Computed values

| Compound | Space group | System | Theory | Result |
|---|---|---|---|---|
| V7W2Mo2 | C2/m, monoclinic | (100) face, t_film = 10.8 Å | GGA-PBEsol | work function 3.6 eV |
| CdBr2 | P63mc, hexagonal | nanosheet, 2L | r2SCAN+D4 | CBM effective mass 0.33 m_e |